First-principles data

At the r2SCAN level, Rh6IrAl in P4/mmm shows a shortest Rh–Al distance of 2.68 angstrom, a shortest Rh–Ir distance of 2.68 angstrom and a shortest Rh–Rh bond length of 2.68 angstrom. At the r2SCAN+rVV10 level, C11H11NO2 in P21/m shows a shortest C–H distance of 1.08 angstrom, a shortest C–O distance of 1.21 angstrom, a shortest C–N distance of 1.29 angstrom and a shortest C–C bond length of 1.38 angstrom.